Calculated properties

r2SCAN-D4/SMD//B3LYP-D4 run on aqueous reaction Si(NH2)3-NH2 + H3PO4 + H3O⁺ (Si–N cleavage, silicon nitride cluster model), 3 further explicit waters, etchant at 1 mol/L, its parts already together, associative path (remark: this method missed its lab check; ωB97M-V's Si-N barriers are far below those from measured etch rates) finished: Gibbs free energy of activation ΔG‡ at 25 °C for the greatest climb from the reactants or any previously reached minimum = 56.6 kJ mol⁻¹, log10 of the reaction rate per bond in 1/s from the Eyring equation at 25 °C with the preassociated etchant complex at 1 M = 2.9
HSE06 on r2SCAN geometries run on amorphous mixed oxide of indium, gallium and zinc in the atomic proportions 3:2:1, Ga atom (bonded to 4 O; 3.46 Å from the defect) at an O vacancy holding two H (charge 0; as two H on metals; the missing O was bonded to 3 In and 1 Ga; nearest metals In at 2.1 Å, Ga at 2.2 Å, In at 2.4 Å, In at 2.4 Å and Ga at 3.7 Å) (remark: such values missed their lab check; a learned potential made the glass) finished: ⁷¹Ga C_Q = -11.9 MHz
RPBE ΔSCF on r2SCAN+rVV10 geometries run on (110) surface of molybdenum with a 2×1 superstructure of oxygen in threefold hollows at half-monolayer coverage, surface Mo atom (bonded to O and 10 Mo, and to C of the adsorbate; 1.1 Å below the adsorbate-free surface's top heavy atom) beside intact adsorbed tricarbonyl(1,3-cyclohexadiene)ruthenium, coverage 0.89 per nm² (remark: its lab check passed, but had no case like this; a bond of the surface opens) finished: binding energy of the Mo 3d5/2 photoemission line (zero at the Fermi level, calibrated using one measured line) = 227.89 eV, ΔEB(Mo 3d5/2) relative to the substrate line = -0.01 eV
HSE06 run on nitrogen incorporated in place of oxygen in an amorphous oxide of In, Ga and Zn in the atomic ratio 2:2:1, mean over 3 sites with 1 In + 2 Ga around the replaced O (remark: a learned potential made the glass; not checked against measurements, and a related check on crystals missed) finished: ε(+1/-1) − Ev = 1.71 eV
r2SCAN+rVV10 on rescaled PBEsol geometries run on TiN (space group Fm-3m), A step (close-packed, with a square microfacet) on the Ti-ended (111) surface, unreconstructed, one layer high (remark: this method missed its lab check; a single point with large forces left, so relaxing it would change the energy; run without spin, though a magnetic state lies lower; the unreconstructed terrace may be unstable against steps) finished: isolated-step energy per unit length (extrapolated from terrace widths of 4.3 to 12.0 Å) = -333.4 meV/Å
r2SCAN run on O vacancy near where SiO2 meets the (11-20) face of 4H-SiC, 1.2 Å into the amorphous SiO2 from interface 1, total charge 0, reaction: Si-Si + H2 → Si-H + H-Si (remark: one path at one site in one model; not checked against measurements) finished: energy change from the isolated neutral site and gaseous H2 to the initial state = 0.00 eV, transition-state energy, ETS, with the bare neutral site and H2 in the gas phase as the energy zero = 1.54 eV, EFS relative to neutral site + H2(g) = -0.68 eV
RPBE on r2SCAN geometries run on tantalum nitride (Ta4N3) (space group I4/mmm), interstitial gallium (Ga_i), vacancy-ordered rock-salt structure (remark: not checked against measurements) finished: E_sol(Ga) vs. bulk Ga = 4.55 eV
HSE06 at r2SCAN's lattice run on ferroelectric orthorhombic HfO2, silicon-silicon pair (SiHf–SiHf), charge -2, C1 symmetry, local vibrational mode: the highest of 7 (remark: its lab check passed, but had no case like this) finished: mode frequency (harmonic) = 964 cm⁻¹
ωB97M-V//ωB97X-D3(BJ) run on gas-phase dissociation SiCpF2⁻ → SiCpF⁻ (rearranged) + F (remark: not checked against measurements) finished: energy change on dissociation at 0 K = 6.52 eV
RPBE//rev-vdW-DF2 run on MoOCl3* → MoOCl2* + Cl* on Si-terminated Mo3Si(110) with 17.7 Si/nm² preadsorbed, 1.35 nm² cell (remark: the surface itself rearranges; the layer rearranges into a higher form than its reference, and a lower one may exist; the search may have missed a lower arrangement of the layer; only an estimate, as no saddle converged) finished: activation energy of the reverse reaction from the separately adsorbed products = 0.86 eV, ETS − E(gas-phase reactant) = -0.95 eV, coverage-induced shift of the transition-state energy from its clean-surface value, both relative to the gas phase = 0.43 eV
harmonic transition-state theory on r2SCAN+rVV10//rev-vdW-DF2 run on reaction CH3OH* → CH3O* + H* on Ru(0001) precovered with 0.6 p-cymene per nm², 1.59 nm² cell, cymene: p-cymene (remark: the same calculation in rev-vdW-DF2 missed its lab check on clean surfaces' barriers) finished: log10 of the rate constant of the forward reaction in s⁻¹ at 200 °C = 7.4, log10 of the rate constant of the forward reaction in s⁻¹ at 300 °C = 8.4, log10 of the rate constant of the forward reaction in s⁻¹ at 400 °C = 9.1, base-10 logarithm of the per-site reverse rate constant in s⁻¹ at 300 °C and unit coverages = 1.7
r2SCAN ΔSCF on HSE06 geometries run on amorphous Al2O3 on an amorphous SiO2 substrate, O atom (bonded to 2 Si at 1.61 to 1.62 Å with an angle of 150°; 2.3 Å from the defect's centre; 6.5 Å into the amorphous SiO2 from the other interface) at an O vacancy (charge +1; spin moment 1 μB; 5.9 Å into the amorphous SiO2 from the interface) in a stack (remark: atoms' shifts narrowly missed their lab check; one small model of the interface; the mean of any spin-split line) finished: O 1s core-level shift relative to the same atom in the defect-free structure = 0.73 eV
PBEsol on r2SCAN geometries run on titanium silicide (Ti5Si3) (space group P6_3/mcm), Ga solute, rich limits set by the pure elements or spontaneous vacancies, ignoring other compounds (remark: not checked against measurements) finished: equilibrium interstitial diffusion activation energy Q in the Ti-rich limit, measured from its lowest-energy site = 3.57 eV, equilibrium interstitial diffusion activation energy Q in the Si-rich limit, measured from its lowest-energy site = 2.00 eV
r2SCAN on r2SCAN+rVV10 geometries run on α-cristobalite SiO2(101) with 4.9 single silanols per nm², O atom (in C4H12NO3Si; bonded to O and C; accepting an H bond from O) of the adsorbed product of the step O-SiH2(NEt2)* + O3 → O-SiH2(NEtCHMe-OOOH)* (earlier: SiH2(NEt2)2 binds at O-H and loses NEt2 as HNEt2), coverage 0.61 per nm² (remark: the product may have lower forms; less sure, as electrons probably drifted into a level that the hole pulls down) finished: O Bader charge (core-hole state, incl. hole charge) = -0.33 e, extra electrons in the adsorbate's Bader volumes with the core hole relative to the ground state (overestimate of charge transfer) = 0.08
PBEsol on HSE06 geometries run on wurtzite AlN, yttrium-nitrogen pair (Y_Al–N_i), charge +2, spin 1/2, about C1 symmetry, nucleus: Al with 5 N at 1.86 to 2.14 Å and 2 Al at 2.61 to 2.62 Å, 1.88 Å from the atom with the most spin (remark: the isotropic part lacks core polarization) finished: ²⁷Al Fermi contact coupling A_iso = 8.43 MHz, axial part b of the aluminum-27 hyperfine interaction (A∥ = A_iso + 2b) = 3.89 MHz
transition-state theory on RPBE with rev-vdW-DF2's prefactor run on single phosphorus adatom on the clean (001) face of tetragonal W2N isostructural with β-Mo2N (remark: the same calculation in r2SCAN+rVV10 missed its lab check on barriers; the surface is metastable, as it has a lower form) finished: hopping rate per path in the second easiest direction at 25 °C = 3.9e-26 s⁻¹, hopping rate per path in the second easiest direction at 100 °C = 1.8e-18 s⁻¹, hopping rate per path in the second easiest direction at 250 °C = 9.8e-10 s⁻¹, hopping rate per path in the second easiest direction at 400 °C = 6.9e-05 s⁻¹
optB88-vdW//rev-vdW-DF2 run on breakup of surface-bound CH3OH into adsorbed CH3 and OH fragments on the (111) face of iridium already carrying 7.8 CO per square nanometer, 1.03 nm² cell (remark: the same calculation in rev-vdW-DF2 missed its lab check on clean surfaces' barriers; the layer rearranges into a higher form than its reference, and a lower one may exist; a lower path, on which other bonds change too, may exist) finished: forward activation barrier from the adsorbed reactant = 2.19 eV, activation energy of the reverse reaction from the separately adsorbed products = 1.83 eV, ETS − E(gas-phase reactant) = 1.73 eV, coverage-induced shift of the transition-state energy from its clean-surface value, both relative to the gas phase = 0.32 eV
RPBE on r2SCAN geometries run on titanium aluminum nitride (TiAlN2) (space group I4_1/amd), gallium at the titanium position (GaTi), an ordered alloy (remark: not checked against measurements) finished: dissolution energy of Ga with elemental bulk Ga and Ti as reference states = 3.54 eV
DD-r2SCAN run on HfZrO4 (space group Pc), La on Hf's site next to W on Hf's site, an ordered alloy, in its lowest form at each charge (remark: the supercell may bias an open shell's anisotropy; not checked against measurements) finished: ∂E^f/∂ε_biax, (001) plane, tensile ε > 0, q = -1, EF = VBM = -220 meV/%, slope of defect formation energy vs. tensile strain, uniaxial stress along [100], charge -1, Fermi level at the valence band edge = -42 meV/%
r2SCAN ΔSCF on r2SCAN+rVV10 geometries run on adsorbate-free CoSi2(111) cut to expose an intact Si-Co-Si sandwich layer, C atom (bonded to 3 H and N; one of 2 alike) of intact adsorbed SiH3(NMe2), coverage 0.91 per nm² (remark: its lab check passed, but had no case like this; at best metastable, as a reacted form is lower) finished: binding energy of the C 1s photoemission line (zero at the Fermi level, calibrated using one measured line) = 285.77 eV
r2SCAN ΔSCF on r2SCAN+rVV10 geometries run on bare (100)-oriented germanium surface with asymmetric dimers in a primitive (2×2) pattern, O atom (bonded to C; O-C 1.16 Å) of intact adsorbed dicobalt hexacarbonyl tert-butylacetylene, coverage 0.78 per nm² (remark: its lab check passed, but had no case like this; partly dissociated, with a bond stretched by over 18%) finished: O 1s core-level binding energy (CLBE, from the surface's pre-adsorption vacuum level, aligned to one measured peak) = 537.06 eV
PBEsol run on niobium silicide (NbSi2) (space group P6_222), C40 structure finished: cell parameter a = 4.770 Å, cell length c = 6.575 Å; vs observed: a = 4.785, c = 6.576 Å (CrSi2 type (C40), X-ray diffraction)
PBE0-D3(BJ)//ωB97X-D3(BJ) run on gas-phase abstraction Pt(CH3)3Cp + NH2 → Pt(CH2)(CH3)2Cp + NH3 (remark: the same calculation in ωB97M-V missed its lab check on transition metals' reaction enthalpies) finished: ΔHr(T = 298 K) = -32.1 kJ mol⁻¹
rev-vdW-DF2 run on *PH2 → *PH + *H on Mo5Si3(110) (Si-terminated) (remark: this method missed its lab check; the barrier may be too low, as DFT didn't follow the whole path) finished: forward activation barrier from the adsorbed reactant = 0.99 eV
PBEsol ΔSCF on r2SCAN+rVV10 geometries run on (0001) face of hexagonal-phase La2O3 after hydroxylation, with OH at an areal density of 10.0 nm⁻², surface O atom (bonded to 2 La, and to C of the adsorbate; accepting an H bond from O; level with the adsorbate-free surface's top heavy atom) beside intact adsorbed hexafluoroacetylacetone (enol), coverage 0.83 per nm² (remark: its lab check passed, but had no case like this; one of several forms of this termination; the surface is metastable, as it has a lower form; a bond of the surface opens; a little less sure, as it converged slowly) finished: O 1s core-level binding energy (CLBE, from the surface's pre-adsorption vacuum level, aligned to one measured peak) = 534.62 eV
PBEsol on HSE06 geometries run on theta-Al2O3, nitrogen-vacancy pair (NO–VAl), charge -1, spin 1/2, on the Al site with 4 O at a mean 1.77 Å and the O site with 3 Al at a mean 1.79 Å, about C1 symmetry, nucleus: Al with 5 O at 1.82 to 1.97 Å and 1 N at 2.02 Å, part of the defect, 2.02 Å from the atom with the most spin (remark: this charge is never the stable one; the isotropic part lacks core polarization) finished: ²⁷Al Fermi contact coupling A_iso = -10.3 MHz, axial part b of the aluminum-27 hyperfine interaction (A∥ = A_iso + 2b) = 1.33 MHz
RPBE//r2SCAN+rVV10 run on AlF3 in the amorphous phase, reaction Al* + 3 F* + pyridine(g) → Al vacancy + AlF3(py)(g) (py = pyridine) at a top Al atom (originally bonded to 5 F), 1.39 nm² cell (remark: not checked against measurements; one site of one small amorphous model) finished: overall reaction energy per removed atom = 0.89 eV
rev-vdW-DF2 run on the reaction Hf(NH2)(Cp)* → HfCp(NH)* + H* on Hf/N-terminated HfN(100) (remark: this method puts whole depositions too far uphill) finished: ΔrE for separately adsorbed species = -0.20 eV
HSE06 ΔSCF run on amorphous HfO2 on an amorphous In2O3 substrate, In atom (bonded to 5 O at 2.12 to 2.31 Å; 2.9 Å from the defect's centre; 3.5 Å into the amorphous In2O3 from the interface) at an O vacancy with 2 N in place of 2 O beside it (charge +6; 0.7 Å into the amorphous In2O3 from the interface) in a stack (remark: atoms' shifts narrowly missed their lab check; one small model of the interface; includes a wider rearrangement of the stack; an unsure alignment; atoms move off their sites; the defect has rebonded away from its first site) finished: In 3d XPS peak shift toward higher binding energy from the average position inside the amorphous In2O3 before the defect is introduced = 1.26 eV
PBEsol on r2SCAN geometries run on zirconium nitride (ZrN) (space group Fm-3m), interstitial palladium (Pd_i) (remark: not checked against measurements; it pushes an atom of N off its site) finished: E_sol(Pd) vs. bulk Pd = 8.37 eV
B3LYP-D4/C-PCM with 12 explicit outer waters run on Pt(SO4)(OH)(H2O)2⁻ (aq), square planar, singlet, ligand bound by 1 sulfuryl O; ligand, in any protonation state: sulfate finished: mean Pt–O distance to the ligand's sulphuryl O = 2.045 Å, average platinum–hydroxide bond distance = 2.007 Å, average Pt–O distance to the coordinated water molecules = 2.069 Å, number of H-bonds donated by the solute to the outer waters = 4, number of H-bonds accepted from outer-shell waters = 8
LAK on r2SCAN geometries run on non-crystalline In2O3, O atom (bonded to 4 In; 2.93 Å from the defect) at two interstitial H from a split H2 (charge 0; as one H on metal and a hydroxyl; the metals nearest to either H are In at 1.9 Å, In at 2.1 Å, In at 2.6 Å, In at 2.6 Å and In at 3.1 Å) (remark: such values missed their lab check; a learned potential made the glass; includes a lasting rearrangement of the glass) finished: ¹⁷O quadrupole coupling constant (C_Q) = 2.73 MHz